{"compound": "orthorhombic LuZn₃", "space_group": "Pnma", "system": "r²SCAN geometry, b < a < c setting", "method": "LAK + Boltzmann transport with a constant mean free path", "remark": "the same calculation in r2SCAN missed its lab check; a component's sign depends on the scattering that is assumed", "ordinary weak-field Hall coefficient at 295 K (negative if electron-like) (field along a) [×10⁻¹⁰ m³/C]": 2.79, "ordinary weak-field Hall coefficient at 295 K (negative if electron-like) (field along b) [×10⁻¹⁰ m³/C]": -0.273, "ordinary weak-field Hall coefficient at 295 K (negative if electron-like) (field along c) [×10⁻¹⁰ m³/C]": 6.19, "ordinary weak-field Hall coefficient at 295 K (negative if electron-like) (averaged over directions) [×10⁻¹⁰ m³/C]": 2.90}
{"compound": "InGaZnO₄ (amorphous, low density, 5.53 g/cm³)", "system": "In atom (bonded to 6 O; 2.89 Å from the defect) at an O vacancy holding one H (charge +1; as H on metal; the missing O was bonded to 2 In, 1 Ga and 1 Zn; nearest metals Ga at 1.7 Å, Zn at 2.0 Å, In at 2.6 Å, In at 2.9 Å and Ga at 3.2 Å)", "method": "DFT-r2SCAN", "remark": "not checked against measurements; a learned potential made the glass; without the cell's charged background, about 0.2 eV higher per unit of positive charge; with the core hole its sign may differ", "initial-state In 1s binding-energy shift (relative to its element's mean in the defect-free film) [eV]": 0.03, "initial-state In 1s binding-energy shift (relative to the same atom without the defect) [eV]": -0.15}
{"compound": "gaseous silicon difluoride (SiF2)", "system": "Si atom (bonded to 2 F), one molecule in free space", "method": "r²SCAN ΔSCF on r²SCAN+rVV10 geometries", "core-level Si 2p3/2 binding energy (from the vacuum level, calibrated to one measured line) [eV]": 110.20, "core-level Si 2p3/2 binding-energy shift (relative to Si bonded to 4 H in gaseous SiH4) [eV]": 3.10, "initial-state part of the Si 2p3/2 shift (relative to Si bonded to 4 H in gaseous SiH4) [eV]": 2.12, "final-state (screening) part of the Si 2p3/2 shift (relative to Si bonded to 4 H in gaseous SiH4) [eV]": 0.98}
{"compound": "interstitial F in amorphous In-Ga-Zn oxide (In:Ga:Zn = 4:2:3)", "system": "at a site where it rests at charge -1 as a fluoride ion, with F bonded to Ga at 2.14 Å, In at 2.16 Å, Fermi level at the conduction band minimum, against ½F2", "method": "DFT-r2SCAN", "remark": "a learned potential made the glass; not checked against measurements; one site in one model", "formation energy (charge -1) [eV]": -3.53}
{"compound": "the reaction NiCl2* → NiCl* + Cl* on Ni-terminated δ-Ni2Si(100) (axes b < a < c)", "method": "harmonic transition-state theory on rev-vdW-DF2", "remark": "this method missed its lab check on barriers", "log10 of the forward rate constant in s⁻¹ (200 °C)": 10.5, "log10 of the forward rate constant in s⁻¹ (300 °C)": 10.9, "log10 of the forward rate constant in s⁻¹ (400 °C)": 11.1, "log10 of the backward rate constant in s⁻¹ (300 °C, per site at unit coverages)": 9.4, "log10 of the reaction probability per collision from the gas (300 °C)": 0.0}
{"compound": "Re at the Σ13 (510) symmetric tilt grain boundary about [001] in bcc Mo", "system": "0.76 nm² per solute atom", "method": "DFT-r2SCAN", "remark": "only its sign was checked against measurements", "Rice-Wang change in the work of separation per solute atom (negative if embrittling) (solute at its most stable site on either fracture surface) [eV]": 0.16, "change in the work of separation per area (solute at its most stable site on either fracture surface) [J/m²]": 0.03}
{"compound": "elementary step CHCHCH(O)CHCCC* + * → CCHCH(O)CHCCC* + H* on Ru(101̄1)", "method": "harmonic transition-state theory on optB88-vdW//rev-vdW-DF2", "remark": "the same calculation in rev-vdW-DF2 missed its lab check on barriers", "log10 of the forward rate constant in s⁻¹ (200 °C)": 11.5, "log10 of the forward rate constant in s⁻¹ (300 °C)": 11.8, "log10 of the forward rate constant in s⁻¹ (400 °C)": 12.0, "log10 of the backward rate constant in s⁻¹ (300 °C, per site at unit coverages)": 5.1}
{"compound": "CoP3", "space_group": "Im-3", "method": "rev-vdW-DF2", "remark": "not checked against measurements", "harmonic free energy of formation at 200 °C (from solid Co and black phosphorus) [eV/atom]": -0.501, "harmonic free energy of formation at 300 °C (from solid Co and black phosphorus) [eV/atom]": -0.494, "harmonic free energy of formation at 400 °C (from solid Co and black phosphorus) [eV/atom]": -0.486}
{"compound": "[Ta(C₅H₇O₂)(OH)₄] (solvent: water)", "system": "octahedral, singlet, ligand bound by 2 carbonyl O; ligand, in any protonation state: acetylacetonate", "method": "ωB97M-V/SMD//B3LYP-D4 with no outer waters", "intrinsic atomic orbital charge on Ta [e]": 1.98, "intrinsic atomic orbital charge on the acetylacetonate ligand [e]": -0.37, "mean intrinsic atomic orbital charge per hydroxide ligand [e]": -0.40, "intrinsic atomic orbital charge on the most positive H [e]": 0.418}
{"compound": "bare anatase TiO2(101)", "system": "ordered monolayer of the sulfonic acid C18H38O3S (R-SO3H → RSO3* + H*, R = octadecyl, H* on a surface anion), 2.58 molecules per nm², 1 per cell", "method": "optB88-vdW on rev-vdW-DF2 geometries", "remark": "not checked against measurements", "reaction energy per molecule (from the uncoated surface and the gas, negative if favourable) [eV]": -4.07}
{"compound": "cation-anion co-doped bulk GaN in the graphite-like hexagonal phase (sheets held planar, Be replacing 2.08% of cations and O replacing 2.08% of anions)", "system": "stress-free, Ga₄₇BeN₄₇O SQS supercell, one configuration", "method": "HSE06 on r²SCAN+rVV10 geometries", "remark": "not checked against measurements", "energy relative to the wurtzite phase [meV per formula unit]": 477.4}
{"compound": "amorphous In-Ga-Zn oxide (In:Ga:Zn = 1:3:2)", "system": "Zn atom (neighbours O at 1.90, 1.94, 2.02, 2.30 and 2.39 Å; nearest metal In at 2.80 Å; 2.41 Å from the defect) at an O vacancy (charge +2; the missing O was bonded to 1 In, 1 Ga and 1 Zn; nearest metals In at 2.4 Å, Zn at 2.4 Å, Ga at 3.2 Å, Ga at 3.3 Å and In at 3.4 Å)", "method": "HSE06 on r²SCAN geometries", "remark": "such values missed their lab check; a learned potential made the glass; includes a lasting rearrangement of the glass", "quadrupole coupling C_Q of ⁶⁷Zn [MHz]": 43.3, "field-gradient asymmetry η": 0.71}